Calculations on a neutral H interstitial in CsHSe (space group P-1) (36-atom cell) with LDA yield a total magnetic moment per cell of 1 Bohr magnetons and a largest on-site spin moment of 0.334 Bohr magnetons.